* orthorhombic lanthanum tritelluride (Cmcm, No. 63): r2SCAN+rVV10 density ρ 6.67 g/cc, decomposition energy (negative if stable) -13 meV/atom, E_coh per atom 4.16 eV/atom, total DOS at the Fermi energy 0.20 per eV per atom; vs measured: density = 6.88 g/cm³ (orthorhombic (pseudotetragonal))
* tetragonal HgCd2BeTe4 (P-4m2, No. 115): r2SCAN+rVV10 density ρ 6.26 g/cc, decomposition energy (negative if stable) 49 meV/atom, E_coh per atom 2.53 eV/atom
* triclinic TlBaLaSc2Se2S4 (P-1, No. 2): r²SCAN density ρ 5.10 g/cc, decomposition energy (negative if stable) 73 meV/atom, E_coh per atom 5.00 eV/atom
* tetragonal AgBiOS (P4/nmm, No. 129): r2SCAN+rVV10 density ρ 8.63 g/cc, decomposition energy (negative if stable) 8 meV/atom, E_coh per atom 3.66 eV/atom
* hexagonal LiBeSb (P6_3mc, No. 186): r2SCAN+rVV10 density ρ 4.54 g/cc, decomposition energy (negative if stable) 6 meV/atom, E_coh per atom 3.10 eV/atom
* orthorhombic Ga2Ge2S7 (Cmc2_1, No. 36): r²SCAN density ρ 3.35 g/cc, decomposition energy (negative if stable) 23 meV/atom, E_coh per atom 3.67 eV/atom
* rhombohedral Bi6MoO12 (R-3, No. 148): r²SCAN density ρ 8.75 g/cc, decomposition energy (negative if stable) 31 meV/atom, E_coh per atom 4.29 eV/atom
* tetragonal In5Te4Br (I4/mmm, No. 139): r²SCAN density ρ 6.16 g/cc, decomposition energy (negative if stable) 104 meV/atom, E_coh per atom 2.67 eV/atom, total DOS at the Fermi energy 0.37 per eV per atom
* orthorhombic FeBe3B2 (Imm2, No. 44): r²SCAN density ρ 4.23 g/cc
* rhombohedral Sc4MgB4ON2 (R-3m, No. 166): r²SCAN density ρ 3.71 g/cc, decomposition energy (negative if stable) 76 meV/atom, E_coh per atom 6.18 eV/atom, total DOS at the Fermi energy 0.16 per eV per atom
* monoclinic KBaFeWO5F (C2, No. 5): r2SCAN+U density ρ 6.31 g/cc, decomposition energy (negative if stable) 27 meV/atom
* triclinic KSrBiTeO6 (P-1, No. 2): r²SCAN density ρ 6.33 g/cc, decomposition energy (negative if stable) 21 meV/atom, E_coh per atom 4.23 eV/atom
* Sc3NbN4 (P63/mmc): r²SCAN density ρ 5.34 g/cc, E_coh per atom 6.73 eV/atom, total DOS at the Fermi energy 0.047 per eV per atom
* cubic La4C3 (I-43d, No. 220): r²SCAN density ρ 6.38 g/cc, decomposition energy (negative if stable) 163 meV/atom, E_coh per atom 5.61 eV/atom
* monoclinic Mn2Fe3Al3 (C2/m, No. 12): r²SCAN density ρ 5.84 g/cc, decomposition energy (negative if stable) 52 meV/atom, total DOS at the Fermi energy 0.50 per eV per atom
* monoclinic Ba5B4O10F2 (C2/c, No. 15): r²SCAN density ρ 4.87 g/cc, decomposition energy (negative if stable) 0 meV/atom, E_coh per atom 6.26 eV/atom